Computed values

At the r2SCAN+rVV10 level, an F atom (bonded to Ge of the surface) of reacted XeF2 (split into Xe (with no bond to the surface) and 2 × F (on Ge)) on Ge(100)-(2×1), with one OH and one H on each dimer, and every OH on the same side of the row (coverage 0.78 per nm²) (remark: other products may be lower) shows a bond length F-Ge (to the surface) of 1.79 Å and a height above the adsorbate-free surface's top heavy atom of -1.0 Å.